{"formula": "Si₃CO₈", "sg": "C2, No. 5", "xc": "GGA-PBEsol", "computed band-gap energy [eV]": 5.83}
{"formula": "TaC₂", "sg": "P6/mmm, No. 191", "case": "lattice parameters set to TaB₂ values", "xc": "SCAN", "computed band-gap energy [eV]": 0.00}
{"formula": "cubic perovskite FeCaO₃", "xc": "r²SCAN", "computed band-gap energy [eV]": 0.00}
{"formula": "Ga₃InTeSe₃", "sg": "P3m1, No. 156", "case": "under +1.2% shear between [1-100] and [11-20]", "xc": "PBE+D3", "computed band-gap energy [eV]": 0.22}
{"formula": "WTaSe₄", "case": "2D sheet, uniaxial strain of +0.5% in the sheet plane, transverse to the shortest primitive vector", "xc": "GGA-PBEsol", "computed band-gap energy [eV]": 0.00}
{"formula": "ScGeSbTe4", "sg": "Cmme", "xc": "MS2", "computed band-gap energy [eV]": 0.00}
{"formula": "SnS₂", "sg": "I-42d, No. 122", "xc": "TASK", "computed band-gap energy [eV]": 2.76, "lab value": "SnS2 (CdI2 type, P-3m1): band gap = 2.21 eV (indirect, optical absorption)"}
{"formula": "Cs₂S", "sg": "Fm-3m, No. 225", "xc": "GGA-PBE", "computed band-gap energy [eV]": 1.95}
{"formula": "Ag", "sg": "C2/m, No. 12", "case": "biaxially strained by +2.4% in the (001) plane, cell otherwise fixed", "xc": "rVV10", "computed band-gap energy [eV]": 0.00, "lab value": "unstrained Ag (Fm-3m): band gap = 0 eV (a metal, no gap)"}
{"formula": "LiNa₃S₄", "sg": "P-6m2, No. 187", "case": "-3% uniaxial deformation along [0001]", "xc": "GW (G0W0 from PBE)", "computed band-gap energy [eV]": 2.95}
{"formula": "BiTeCl", "case": "sheet, -0.8% uniaxial strain along a shortest lattice vector", "xc": "HSE06+D3(BJ)", "computed band-gap energy [eV]": 2.50}
{"formula": "berthierite (FeSb₂S₄)", "case": "under 2 GPa", "xc": "HSEsol", "computed band-gap energy [eV]": 1.22}
{"formula": "Fe₃Pd₂", "sg": "I4/mmm, No. 139", "xc": "r²SCAN", "computed band-gap energy [eV]": 0.00}
{"formula": "GaIn₃Se₃S", "sg": "P3m1, No. 156", "case": "under 4 GPa", "xc": "r²SCAN+D3(BJ)", "computed band-gap energy [eV]": 1.11}
{"formula": "TcReO₆", "sg": "P4/mmm, No. 123", "xc": "PW91", "computed band-gap energy [eV]": 0.00}
{"formula": "Sn₃PbBa₂O₉", "sg": "P4/mmm, No. 123", "case": "under +1.2% shear between [100] and [001]", "xc": "GGA-PBE", "computed band-gap energy [eV]": 0.65}